amorphous Ga-Zn-O with Ga:Zn = 1:5, Zn atom (bonded to 4 O at 1.95 to 2.04 Å), quenched sample no. 5, free of defects by r2SCAN with semicore states (remark: such values missed their lab check; a learned potential made the glass) → C_Q (e²qQ/h) of ⁶⁷Zn -17.4 MHz